Calculated properties

According to r²SCAN+rVV10, a surface Si atom (bonded to 3 Si, and to Ru of the adsorbate; level with the adsorbate-free surface's top heavy atom) beside the adsorbed product of the step Si-H* + Ru(EtCp)(dmpd) → Si-Ru(EtCp)* + Hdmpd (dmpd = 2,4-dimethylpentadienyl) on Si(100)-(2×1), with one H on each dimer atom (coverage 0.85 per nm²) (remark: the product may have lower forms) has a smallest bond length d(Si–Si) of 2.33 Å, a length of the longest silicon–silicon bond of 2.35 Å and a Si(surface)-Ru(adsorbate) bond distance of 2.41 Å.